When ordered Bi₂Se₀.₇₅S₀.₂₅ in P3m1, trigonal is calculated with r2SCAN+D3(BJ), the E_form is -0.18 eV per atom. When ZrWO₄ in Pc, monoclinic is calculated with RPBE (remark: doubtful: it includes the strain energy of another functional's geometry), the E_form is -2.27 eV per atom. We ran WC on ordered Sc₀.₅In₀.₅N in P1̄, triclinic and found that its E_form is -1.15 eV per atom. When Ga4PSb3 in Amm2 is calculated with PET-OMat-S (machine-learned potential), the E_form is -0.16 eV per atom. When CaLaScO4 in I4mm is calculated with r2SCAN, the E_form is -3.03 eV per atom. When Zr₂Pb₄C₃Ge₃ in P3m1, trigonal is calculated with PET-MAD-S 1.6 (machine-learned potential) (remark: doubtful: it relaxed to a cell whose proportions differ from the given one's by over 8%), the E_form is 0.59 eV per atom. We ran PBEsol on wolframite-type zinc tungsten oxide (remark: doubtful: it includes the strain energy of another functional's geometry) and found that its E_form is -2.04 eV per atom. As measured, it has a formation enthalpy of -293 kcal/mol (298 K). When PtNiSi in I-4m2 is calculated with r2SCAN, the E_form is -0.62 eV per atom. When HfW3C4 in P-43m is calculated with RPBE (remark: doubtful: it includes the strain energy of another functional's geometry), the E_form is 0.20 eV per atom. We ran SevenNet-l3i5 (machine-learned potential) on MgCdSnGeO6 in R3 and found that its E_form is -1.75 eV per atom. We ran PBE on Nb₂O₅ (diniobium pentoxide) in I4/mmm, tetragonal and found that its E_form is -2.59 eV per atom. When Nb2O5 (phase not stated) is measured, the formation enthalpy is -2.82 eV/atom (298 K, combustion calorimetry). We ran RPBE on YScN2 in P4/mmm and found that its E_form is -1.57 eV per atom. We ran vdW-DF on ZnSiAs₂ (zinc silicon diarsenide) in P4/mmm, tetragonal (remark: doubtful: it relaxed to a cell whose proportions differ from the given one's by over 8%) and found that its E_form is 0.49 eV per atom. As measured, ZnSiAs2 (I-42d) has a formation enthalpy of -92.9 kJ/mol. We ran LDA on In₄NPAs₂ in Cm, monoclinic (remark: doubtful: it includes the strain energy of another functional's geometry) and found that its E_form is -0.06 eV per atom. We ran r2SCAN on WGeSi₂O₈ in Pm, monoclinic (remark: doubtful: it includes the strain energy of another functional's geometry) and found that its E_form is -2.36 eV per atom. We ran PBE on YRu2P2 in I4/mmm and found that its E_form is -1.04 eV per atom.